First-principles data

| Crystal | System | Theory | Remark | Result |
|---|---|---|---|---|
| reaction Ru(dmpd)* + O* → Ru* + CH3C(CH2)CHC(CH3)CH2O* on Ru(10-11) | dmpd: 2,4-dimethylpentadienyl | harmonic transition-state theory on optB88-vdW//rev-vdW-DF2 | the same calculation in rev-vdW-DF2 missed its lab check on barriers; the saddle is only one stage's, and another may be higher; a much lower path may exist; DFT didn't follow the whole path | log10 of the forward rate constant in s⁻¹ (200 °C, per site at unit coverages) -17.5; log10 of the forward rate constant in s⁻¹ (300 °C, per site at unit coverages) -11.9; log10 of the forward rate constant in s⁻¹ (400 °C, per site at unit coverages) -8.0; log10 of the backward rate constant in s⁻¹ (300 °C, per site at unit coverages) -1.6 |
| decomposition of adsorbed Al(CH₃)Br₂ to adsorbed AlBr₂ and adsorbed CH₃ on Al/Sc-terminated Al₃Sc(111) | - | harmonic transition-state theory on rev-vdW-DF2 | this method missed its lab check on barriers | log10 of the forward rate constant in s⁻¹ (200 °C) 2.6; log10 of the forward rate constant in s⁻¹ (300 °C) 4.2; log10 of the forward rate constant in s⁻¹ (400 °C) 5.3; log10 of the backward rate constant in s⁻¹ (300 °C, per site at unit coverages) 7.8; log10 of the reaction probability per collision from the gas (300 °C) 0.0 |